DFT results

Within PBEsol, a (0001) slab of Sc2O3 in R-3c, rhombohedral (9.6 Å film) (remark: doubtful: it includes the strain energy of another functional's geometry) is found to have a surface formation energy of 1.31 J m⁻². The (010) surface of Ge2SiN4 in P21/m (6.0 Å film) was studied in HSE06@PBE, where its ionization potential (IP) equals 7.04 eV. Within HSEsol, In2Ga2P3As in Pm, monoclinic is found to have a calculated band-gap energy of 1.38 eV. MnFe2Ni3 in P2/m, monoclinic was studied in PBEsol, where its E_form equals -0.01 eV atom⁻¹.